Computed values

r2SCAN+rVV10 shifted to the HSE06 gap gives the rubidium zinc scandium selenide RbZnScSe₃ (space group Cmcm, No. 63) a n_∞ of 2.40, a high-frequency dielectric constant ε_∞ of 5.74, a refractive index n (λ = 589 nm) of 2.58, a birefringence in the long-wavelength limit of 0.171, a Δn at 589 nm of 0.267 and an absorption threshold for vertical transitions at α = 1 μm⁻¹ of 2.68 eV.